water-induced Si–Br bond scission in the Si(SiH3)3–Br cluster model of post-halogen-etch Si in aqueous media, +2 explicit H2O, pure H2O, associative / ωB97M-V/SMD//B3LYP-D4 (remark: this method missed its lab check; rough, as its top isn't a saddle) / gas-phase electronic energy term in the Gibbs free energy barrier ΔG‡ at 25 °C: -31.3 kJ mol⁻¹ / continuum solvation contribution to ΔG‡ at 25 °C: 8.1 kJ mol⁻¹ / contribution of the zero-point energy change to the free energy of activation at 25 °C: 6.4 kJ mol⁻¹ / thermal enthalpy component of the free energy barrier at 25 °C: 0.6 kJ mol⁻¹ / entropy correction (-TΔS) to the Gibbs activation energy at 25 °C: 41.6 kJ mol⁻¹
amorphous In-Ga oxide (In:Ga = 1:5), O atom (bonded to 3 Ga; 2.73 Å from the defect) at an O vacancy (charge +2; the missing O was bonded to 4 Ga; nearest metals Ga at 2.1 Å, Ga at 2.3 Å, Ga at 2.4 Å, Ga at 2.7 Å and Ga at 3.1 Å) / HSE06 on r2SCAN geometries (remark: such values missed their lab check; a learned potential made the glass; includes a lasting rearrangement of the glass) / ¹⁷O QCC (C_Q): 7.03 MHz